r2SCAN+rVV10 predicts that the etch step *GaF3 + *O + HF(g) + H2O(g) → *GaF3-F + *O-H + H2O(g) (HF splitting its H-F bond over GaF3 and O, with H2O as the proton's relay) on fluorinated β-Ga2O3(010), with 2.9 terminal F and 8.7 bridging F per nm² (1.37 nm² cell) (remark: the saddle covers only a later part of the step; the surface is metastable, as it has a lower form) has a Ga-F distance at the transition state (a bond that the reaction forms) of 1.78 Å, a transition-state O-H distance, shorter of the two bonds made of 0.98 Å, a transition-state O-H distance, longer of the two bonds made of 1.19 Å, a scissile F–H bond length in the transition structure of 1.89 Å and a scissile O–H bond length in the transition structure of 1.26 Å.